DFT results

With r2SCAN, we obtain for Al$_{3}$InN$_{2}$As$_{2}$ in No. 8 a volume of 17.0 Å³/atom.

With HSE06, we obtain for Al$_{2}$Pb$_{2}$O$_{5}$ in No. 71 a formation energy of -1.83 eV/atom.

With HSE06, we obtain for Mo$_{2}$Y$_{2}$O$_{7}$ in No. 227 (+0.8% uniaxial strain along [001]) a largest spin moment on one atom of 1.802 μB.

Calculations on VMnInF$_{6}$ in No. 149 (-3.6% uniaxial strain along [11-20], other dimensions held) with PBEsol yield a largest spin moment on one atom of 4.098 μB, an energy relative to the unstrained cell of 4.647 meV/atom and a uniaxial stress, positive in tension of -2.530 GPa.

With evGW0@PBEsol, we obtain for Ti2N2S in Cmc21 (-2% uniaxial strain along [001]) (remark: doubtful: the step to a band edge, which was taken from another method's bands, may not hold here) a computed band gap of 3.03 eV.

With HSE06, we obtain for ZnSeO$_{4}$ in No. 88 (on the lattice of ZnMoO4) a computed band gap of 3.40 eV.

Calculations on Sr$_{4}$CaO$_{5}$ in No. 12 with rigid-ion Morse (force field) yield a bulk modulus of 82 GPa.

With rev-vdW-DF2, we obtain for VZrHf$_{2}$Se$_{8}$ in No. 12 a density of 6.409 g/cm³, a mean distance to the nearest neighbour of 2.605 Å, a lattice constant a of 12.68 Å, a lattice constant b of 7.309 Å, a lattice constant c of 7.606 Å and a β of the conventional cell of 123.7 °.

With MVS, we obtain for ScOI in No. 59 a hole mass (harmonic mean over directions) of 0.917 m_e.

With r2SCAN, we obtain for WRu2Pt in Amm2 (-1% biaxial strain in the (001) plane) a lattice constant a of 3.804 Å, a lattice constant b of 7.708 Å, a lattice constant c of 7.885 Å, a density of 16.69 g/cm³, a mean distance to the nearest neighbour of 2.636 Å and a shortest distance from W to its first shell of neighbours of 2.576 Å.

Calculations on HfHgO$_{3}$ in No. 148 (at 6 GPa) with GLLB-SC yield a computed band gap of 3.31 eV.

Calculations on Au$_{2}$Cs$_{4}$PSb in No. 38 with TM yield a volume of 36.7 Å³/atom.